Calculated properties

## titanium silicon carbide (P6₃/mmc, #194), vacancy-mediated chromium diffusion, on Si's site, paired with a vacancy of Si
optB86b-vdW on r²SCAN geometries results
remark: the same calculation in r2SCAN missed its lab check; diffusion in real samples may be far faster
activation energy of diffusion with equilibrium vacancies, referenced to bulk Si: 3.09 eV

## hydroxylated monoclinic HfO2(-111), with 2.3 terminal OH and 2.3 bridging OH per nm², after adding 3.1 HF per nm², one impact of a neutral 25 eV Ar atom, incident along the normal, on a line that passes 0.31 Å from Hf 2.1 Å below the top and 1.68 Å from O 1.6 Å below the top, slab at 0 K, depths below the host's highest atom, negative above it
r²SCAN molecular dynamics results
remark: one trajectory, not a mean
E_kin of the slab at 125.1 fs: 4.90 eV
E_kin of the slab at 287.1 fs: 5.18 eV

## pristine Pd(111), ordered monolayer of the phosphonic acid C8H19O3P (R-PO(OH)2 → RPO3H* + ½ H2, R = octyl), 3.81 molecules per nm², 1 per cell
r²SCAN+rVV10 on rev-vdW-DF2 geometries results
remark: this kind of calculation missed its lab check; r2SCAN+rVV10's magnetism here may be an artefact; such changes were mostly too negative; without spin, though the layer may be magnetic
work function change upon coating: -1.09 eV

## (0001) surface of β-Si₃N₄ terminated by Cl (6.0 nm⁻²) and NH (6.0 nm⁻²), etch step (*N)SiCl3 + Cl2(g) → *NCl + SiCl4(g) (Cl2 breaking the last Si-N back bond; once the site has reacted with 2 HCl), 1.50 nm² cell
HSE06-D3(BJ)//r²SCAN+rVV10 results
remark: includes the strain of a crowded layer; one edge is a state of the slab's back
lowest unoccupied eigenvalue of the reacted slab, referenced to the vacuum level, with no gas-phase products present: -2.10 eV

## single Mo adatom on W(110) with Ge in a quarter of its top layer
transition-state theory on RPBE results
remark: not checked against measurements; the adatom is metastable, as it's lower once it enters or rearranges the surface; the added element's arrangement is assumed; the prefactor is assumed, and may be tenfold off
single-path hopping rate in the most favorable direction at 25 °C: 0.012 s⁻¹
single-path hopping rate in the most favorable direction at 100 °C: 13 s⁻¹
single-path hopping rate in the most favorable direction at 250 °C: 44000 s⁻¹
single-path hopping rate in the most favorable direction at 400 °C: 4.2e+06 s⁻¹

## (100) surface of aluminum, initially bare, with 18.9 fluorine atoms added per square nanometer, recoil ejection of F from the surface, kick along the outward normal to the F atom, which has 1 F-Al bond to the surface and lies 0.01 Å below the highest atom, 1.27 nm² cell at 0 K
r²SCAN molecular dynamics results
remark: this method missed its lab check on differences between elements' cohesive energies
minimum recoil energy for ejection: 8.92 eV
minimum recoil energy for ejection over the removal energy at frozen geometry: 1.24

## 4H-SiC(0001) slab whose top Si atoms each carry one OH, ordered monolayer of the aminosilane C12H29NSi (O-H* + R-SiMe2(NMe2) → O-SiMe2R* + HNMe2, R = octyl)
optB88-vdW on rev-vdW-DF2 geometries results
remark: this kind of calculation missed its lab check; on the hexagonally stacked one of this polytype's two terraces
most favourable monolayer density in terms of energy per molecule (of 2.04, 2.44 and 3.05): 2.04 molecules/nm²

## a-SiO₂ (4.1 OH/nm²), reaction O-H* + O-PO(OMe)2* → (O)2PO(OMe)* + MeOH (later ligand exchange; following O-H* + PO(OMe)3 → O-PO(OMe)2* + MeOH; the grafted P is bonded to one O of the surface), 1.45 nm² cell
r²SCAN+rVV10 results
remark: one patch of a glass that a learned potential made
newly formed P–O bond distance in the final state: 1.58 Å
newly formed H–O bond distance in the final state: 0.96 Å

## tantalum nitride (P6̄2m, #189), ε-phase structure, in tension along [2-1-10], other stresses relaxed
r2SCAN results
transverse strain perpendicular to the loading direction and to [0001] at 1% tensile strain: -0.3 %
transverse strain perpendicular to the loading direction and to [0001] at 2.5% tensile strain: -0.8 %
transverse strain perpendicular to the loading direction and to [0001] at 5% tensile strain: -1.5 %
transverse strain perpendicular to the loading direction and to [0001] at 7.5% tensile strain: -2.3 %
transverse strain perpendicular to the loading direction and to [0001] at 10% tensile strain: -2.9 %
transverse strain perpendicular to the loading direction and to [0001] at 12.5% tensile strain: -3.6 %

## zinc oxide, sulfur substitutional on oxygen paired with the zinc self-interstitial (S_O–Znᵢ), in its lowest form at each charge
DD-r²SCAN results
remark: not checked against measurements
relaxation volume in charge state +2 with the Fermi level at the valence band maximum: 25.7 Å³
relaxation volume of the defect with charge +2, electron chemical potential at the CBM: 30.6 Å³
rate of change of the formation energy with equibiaxial tensile strain in (001), charge +2, Fermi level at the top of the valence band: -277 meV/%
rate of change of the formation energy with uniaxial-stress tensile strain along [100], q = +2, Fermi energy at the valence band edge, lowest value over orientations: -80 meV/%
max. dE_f/dε over orientations (uniaxial stress ∥ [100], tensile ε > 0, q = +2, E_F = E_VBM): -67 meV/%

## ordered Hf₀.₅Zr₀.₅O₂ (Pc, #7), gallium substitutional on hafnium paired with a scandium substitutional on hafnium (Ga_Hf–Sc_Hf), polar orthorhombic phase, Hf and Zr in alternate (001) planes, charge -1, spin 1/2, about C1 symmetry, nucleus: Sc with 7 O at 2.05 to 2.41 Å, part of the defect, 2.41 Å from the atom with the most spin
HSE06 results
remark: transition-metal guests' couplings missed their lab check; this charge is never the stable one
⁴⁵Sc hyperfine tensor eigenvalue closest to zero: -6.73 MHz
scandium-45 principal hyperfine parameter of second-largest magnitude: -8.73 MHz
principal ⁴⁵Sc hyperfine coupling constant (largest in magnitude): -8.99 MHz
core spin-polarisation part of the isotropic HFCC of scandium-45: 0.87 MHz

## bare InP(110), recoil ejection of In from the surface, kick 25° from the outward normal at a random open azimuth to the In atom, which has 3 In-P bonds to the surface and lies 0.64 Å below the highest atom, 1.47 nm² cell at 0 K
r²SCAN molecular dynamics results
remark: not checked against measurements
outward E_kin of In after escape (estimate for 6.631 eV recoil): 0.03 eV
outward E_kin of In after escape (estimate for 7.766 eV recoil): 0.86 eV
outward E_kin of In after escape (estimate for 9.499 eV recoil): 2.01 eV

## rutile TiO2 with 1 In for Ti and 1 V for Ti in 16 formula units, lowest arrangement found, stress-free, space group Cm, the ideal rutile cell's axes a ≤ b
LDA results
remark: not checked against measurements; the cell is polar, so this may be a frozen ferroelectric's response; undoped rutile TiO2 comes out much too soft; includes local shifts around the defects
ionic polarisation (point-charge model, formal valences): 12.3 μC/cm²

## corundum (aluminum oxide), platinum substitutional on aluminum (Pt_Al), charge 0, spin 1/2, about C1 symmetry, nucleus: O with 4 Al at 1.82 to 2.01 Å, 4.26 Å from the atom with the most spin
DD-PBE0 on HSE06 geometries results
remark: the sign means little, as η is near 1
¹⁷O C_Q: 2.17 MHz

## ruthenium (Fm3̄m, #225), under a constant hydrostatic tension of 2 GPa, in tension along [100], other stresses relaxed, stress and strain counted from the hydrostatic state
r2SCAN results
remark: past the first instability in r2SCAN
minimum Ru–Ru distance at maximum stress among atoms that are neighbors in the unstrained crystal: 2.55 Å
largest separation of initially neighboring ruthenium atoms at the highest stress reached: 2.94 Å

## gaseous Y(iPr)Cl2, name: dichloro(isopropyl)yttrium
PBE0-D3(BJ)//ωB97X-D3(BJ) results
remark: not checked against measurements
first vertical ionization energy: 8.34 eV
adiabatic ionisation energy: 7.47 eV
vertical EA: 0.90 eV
EA_ad: 1.08 eV
vertical detachment energy (VDE) of the anion: 1.23 eV

## SiHCl₃* on acac-precovered CoSi(100) (mixed Co–Si termination, 2.6 acac ligands/nm²), 1.56 nm² cell, acac: acetylacetonate
RPBE//rev-vdW-DF2 results
remark: the same calculation in rev-vdW-DF2 missed its lab check on clean surfaces
E_ads (negative if bound): 0.20 eV

## amorphous InGaZnO4 of low density (4.75 g/cm³), O atom (neighbours Ga at 1.89 Å (which has 4 O), Zn at 2.00 Å (2 O), Zn at 2.13 Å (4 O), In at 2.21 Å (5 O); 2.5 Å from the defect) at an O vacancy (charge 0; the missing O was bonded to 2 In and 1 Zn; nearest metals Zn at 1.6 Å, In at 1.9 Å, In at 2.5 Å, Ga at 3.0 Å and Ga at 3.5 Å)
r²SCAN with a full core hole results
remark: such values missed their lab check; a learned potential made the glass
O K-edge XAS onset shift vs. the same atom in the defect-free structure: -0.49 eV
O K-edge NEXAFS centroid shift referenced to the same atom without the defect: -0.04 eV

## lone Ir ad-atom on Ag(110)
transition-state theory on PBEsol with r²SCAN+rVV10's prefactor results
remark: the same calculation in r2SCAN+rVV10 missed its lab check on barriers; the adatom is metastable, as it's lower once it enters or rearranges the surface; functionals disagree on its spin; the prefactor is assumed, and may be tenfold off
exchange frequency per pathway with a surface atom at 25 °C: 1.5e+08 s⁻¹
exchange frequency per pathway with a surface atom at 100 °C: 1.1e+09 s⁻¹
exchange frequency per pathway with a surface atom at 250 °C: 1.1e+10 s⁻¹
exchange frequency per pathway with a surface atom at 400 °C: 4e+10 s⁻¹

## product complex of the gas-phase ligand exchange Ni(dmap)2 + AlH3 → NiH(dmap) + AlH2(dmap), singlet; dmap: 1-dimethylamino-2-propoxide
ωB97X-D3(BJ) results
remark: spin-contaminated
d(Al–O) for the bond formed by the reaction: 1.77 Å
Al-O MBO (bond formed on reaction): 1.34

## H-passivated Si(100)-2×1 surface made up of H–Si–Si–H dimers, band of the symmetric Si-O stretch of O bonded to C and Si (mixed with the skeletal bend at CH bonded to two C; the lower in wavenumber of 2 such; one mode per cell) at the reacting site after the step Si-H* + SiPh(OMe)3 → Si-SiPh(OMe)2* + MeOH, 1.2 nm² cell
PBEsol results
remark: not checked against measurements; the product may have lower forms
IR intensity per cell with the field normal to the surface: 13 km/mol

## amorphous oxide of Ga and Zn in the atomic ratio 1:1, Ga atom (bonded to 4 O; 3.09 Å from the defect) at an O vacancy with one H 4.0 Å away (charge -1; as H on metal; the missing O was bonded to 2 Ga and 2 Zn; the metals nearest to the vacant site are Ga at 1.3 Å, Zn at 1.8 Å, Zn at 2.1 Å, Zn at 3.2 Å and Zn at 3.4 Å)
r2SCAN results
remark: not checked against measurements; a learned potential made the glass; metals trap two of the electrons; without the cell's charged background, about 0.2 eV higher per unit of positive charge; with the core hole its sign may differ
Ga 1s BE shift (initial state only) vs. mean Ga BE of the defect-free film: -0.22 eV
defect-induced initial-state shift in the Ga 1s binding energy of the same atom: -0.31 eV

## amorphous In-Zn oxide (In:Zn = 2:1), O atom (bonded to 2 In and 2 Zn; 2.75 Å from the defect) at an O vacancy holding one H (charge -1; as H on metal; the missing O was bonded to 2 In and 2 Zn; nearest metals Zn at 2.1 Å, Zn at 2.2 Å, In at 2.5 Å, In at 2.5 Å and In at 3.2 Å)
r2SCAN results
remark: such values missed their lab check; a learned potential made the glass; the structure isn't a minimum in HSE06; it may ionize in a larger cell; metals trap two of the electrons, and in HSE06 such forms are almost never as stable as charge +1; includes a lasting rearrangement of the glass
¹⁷O NMR quadrupolar coupling parameter C_Q: 2.31 MHz
quadrupole asymmetry parameter η: 0.62

## amorphous LaAlO₃ network, one H2O molecule, at one cell's bottleneck, centred 1.14 Å from the nearest atom of the undisturbed glass, closest contact H to O 1.40 Å, at the transition state
r²SCAN+rVV10 results
remark: a learned potential made the glass; bonds of the glass change; for the intact gas, which may also react with the glass; the gas reacts beyond the saddle; one of the path's saddles is unconfirmed, so the barrier may be too low; a lower path may be missing
harmonic vibrational frequency of the guest's 7th highest mode with the glass atoms frozen: 550 cm⁻¹
harmonic vibrational frequency of the guest's 8th highest mode with the glass atoms frozen: 340 cm⁻¹